{"compound": "[MoO2(H3SiO4)2(OH)]⁻(aq)", "system": "trigonal bipyramidal, singlet, ligand bound by 2 O, protonated at O ×6; ligand, in any protonation state: silicate", "method": "B3LYP-D4/C-PCM with no outer waters", "length of the shortest bond between Mo and the ligand's O [Å]": 1.975, "longest bond length from Mo to the ligand's O [Å]": 2.000, "shortest bond length from Mo to oxo [Å]": 1.709, "longest bond length from Mo to oxo [Å]": 1.722, "length of the Mo–O(H) bond [Å]": 1.951}